1. amorphous HfO$_2$ with 6.7 OH/nm², octylphosphonic acid adsorbed, lateral cell area: 2.39 nm²: transition-state theory on optB88-vdW//r²SCAN+rVV10 (remark: not checked against measurements; one patch of a glass that a learned potential made) k$_B$ T² d ln k$_{des}$/dT for molecular desorption at 250 °C 2.34 eV, log10 of the rate constant for non-dissociative desorption in s⁻¹ at 150 °C -5.7, log10 of the rate constant for non-dissociative desorption in s⁻¹ at 250 °C -0.3, log10 of the rate constant for non-dissociative desorption in s⁻¹ at 350 °C 3.3, log10 of the rate constant for non-dissociative desorption in s⁻¹ at 450 °C 5.9